Calculated properties

## Bi$_{4}$Al$_{3}$N$_{7}$ [R3m]
PBEsol results
density of states within about 0.4 eV of the Fermi energy: 0.259 states/eV per atom

## Ti$_{7}$VC$_{4}$ [R3m]
TM results
density of states within about 0.4 eV of the Fermi energy: 0.621 states/eV per atom

## TaNbGeSi3 [P4mm]
HSEsol results
density of states within about 0.4 eV of the Fermi energy: 0.232 states/eV per atom

## TiNi$_{3}$ [Fmmm]
LAK results
density of states within about 0.4 eV of the Fermi energy: 0.872 states/eV per atom